Simulation summary

polar orthorhombic HfO2 (space group Pca2_1) with 3.12% of the cations replaced by Sc and 1.56% of the anions replaced by F, stress-free, one Hf31ScO63F SQS, homogeneous ferroelectric reversal, oxygen shifting across the cation planes via the Pbcm phase by PBEsol (remark: not checked against measurements) → barrier height for polarization switching 165.3 meV per formula unit, energy difference between the reversed and initial states at fixed dopant positions 0.0 meV per formula unit, spontaneous polarization P_s (half the switched charge along c) 66.9 μC cm⁻²
wurtzite Al0.75Sc0.25N with 2.08% La on the cation sublattice, zero external stress, single Al35Sc12LaN48 SQS cell, lowest-lying free (unconstrained) switching path found, 48-f.u. cell by LDA (remark: not checked against measurements) → barrier height for polarization switching 81.1 meV per formula unit
polar orthorhombic (Pca21) ZrO2, (111) film, biaxial strain ε = 0%, uniform switching, spacer layer becoming polar and polar layer becoming spacer by r²SCAN (remark: not checked against measurements) → barrier height for polarization switching 41.1 meV per formula unit, spontaneous polarization P_s (half the switched charge along c) 51.7 μC cm⁻²
polar o-HfO2 with 6.25% of the cations replaced by Sc and 1.56% of the O sites left vacant as compensation, unstressed, one Hf30Sc2O63 SQS, uniform polarization inversion, polar → tetragonal → reversed polar by LDA (remark: not checked against measurements) → barrier height for polarization switching 59.3 meV per formula unit, energy difference between the reversed and initial states at fixed dopant positions 5.2 meV per formula unit, spontaneous polarization P_s (half the switched charge along c) 53.0 μC cm⁻²
Zr-substituted Pca2₁ HfO2, 25% of cation sites, stress-free, one Hf24Zr8O64 SQS, homogeneous ferroelectric reversal, oxygen shifting across the cation planes via the Pbcm phase by PBEsol (remark: not checked against measurements) → barrier height for polarization switching 161.4 meV per formula unit, energy difference between the reversed and initial states at fixed dopant positions 0.0 meV per formula unit, spontaneous polarization P_s (half the switched charge along c) 67.3 μC cm⁻²
wurtzite AlN with 33.3% Gd on the cation sublattice, Al32Gd16N48 SQS (one configuration), (0001) film strained biaxially by +2%, homogeneous +P to -P or reverse switching through the layered hexagonal structure by HSE06 on r²SCAN+rVV10 geometries (remark: not checked against measurements) → barrier height for polarization switching 277.3 meV per formula unit
polar o-Hf0.5Zr0.5O2 with 6.25% of the cations replaced by Al and 1.56% of the O sites left vacant as compensation, (001) film under -2% biaxial strain, one quasirandom Hf15Zr15Al2O63 supercell, lowest of the unconstrained polarization-reversal paths found, 32 f.u. reversed by HSE06 on r²SCAN+rVV10 geometries (remark: not checked against measurements) → barrier height for polarization switching 29.7 meV per formula unit
polar o-ZrO2 with 6.25% of the cations replaced by Y and 1.56% of the O sites left vacant as compensation, σ = 0, one Zr30Y2O63 SQS supercell, coherent polarization reversal with polar/spacer layer exchange by HSE06 on r²SCAN+rVV10 geometries (remark: not checked against measurements) → barrier height for polarization switching 31.9 meV per formula unit
wurtzite Al0.67Sc0.33N with Gd on 16.7% of the cation sites, stress-free, one quasi-random Al24Sc16Gd8N48 cell, lowest unconstrained path found for polarization reversal in 48 formula units by LDA (remark: not checked against measurements) → barrier height for polarization switching 43.0 meV per formula unit
polar o-Hf0.5Zr0.5O2 with 3.12% of the cations replaced by Mg and 1.56% of the O sites left vacant as compensation, ε = -1% (biaxial), (001) film, Zr16Hf15MgO63 SQS supercell, uniform P reversal, oxygen moving across the cation planes via a Pbcm structure by LDA (remark: not checked against measurements) → barrier height for polarization switching 140.6 meV per formula unit, energy difference between the reversed and initial states at fixed dopant positions 0.4 meV per formula unit, spontaneous polarization P_s (half the switched charge along c) 65.9 μC cm⁻²
Si-substituted Pca2₁ HfO2, 6.25% of cation sites, ε = +1% (biaxial), (001) film, Hf30Si2O64 SQS supercell, uniform P reversal, oxygen moving across the cation planes via a Pbcm structure by LDA (remark: not checked against measurements; the polar phase is strongly distorted) → barrier height for polarization switching 201.5 meV per formula unit, energy difference between the reversed and initial states at fixed dopant positions -1.6 meV per formula unit, spontaneous polarization P_s (half the switched charge along c) 82.0 μC cm⁻²
wurtzite AlN co-doped with Mg (8.33% of cation sites) and Si (8.33% of cation sites), no applied stress, one quasirandom Al40Mg4Si4N48 supercell, single-domain homogeneous reversal by way of the h-BN-type structure by r²SCAN (remark: not checked against measurements) → barrier height for polarization switching 229.3 meV per formula unit, energy difference between the reversed and initial states at fixed dopant positions 2.1 meV per formula unit, spontaneous polarization P_s (half the switched charge along c) 135.0 μC cm⁻²
wurtzite GaN with 16.7% In on the cation sublattice, zero external stress, single Ga40In8N48 SQS cell, lowest-lying free (unconstrained) switching path found, 48-f.u. cell by r²SCAN+rVV10 (remark: not checked against measurements) → barrier height for polarization switching 119.7 meV per formula unit
polar o-Hf0.5Zr0.5O2 with 6.25% of the cations replaced by Sc and 1.56% of the O sites left vacant as compensation, (001) film under +2% biaxial strain, one quasirandom Hf15Zr15Sc2O63 supercell, lowest of the unconstrained polarization-reversal paths found, 32 f.u. reversed by HSE06 on r²SCAN+rVV10 geometries (remark: not checked against measurements; the path passes a structure below both polar states) → barrier height for polarization switching 7.0 meV per formula unit
V-doped polar orthorhombic (Pca2_1) ZrO2 with V on 12.5% of the cation sites and compensating vacancies on 3.12% of the cation sites, zero external stress, single Zr27V4O64 SQS cell, lowest-lying free (unconstrained) switching path found, 32-f.u. cell by LDA (remark: not checked against measurements) → barrier height for polarization switching 26.9 meV per formula unit
polar o-ZrO2 with 6.25% of the cations replaced by Sc and 1.56% of the O sites left vacant as compensation, (001) film under -1% biaxial strain, one quasirandom Zr30Sc2O63 supercell, lowest of the unconstrained polarization-reversal paths found, 32 f.u. reversed by HSE06 on r²SCAN+rVV10 geometries (remark: not checked against measurements; the path passes a structure below both polar states) → barrier height for polarization switching 30.9 meV per formula unit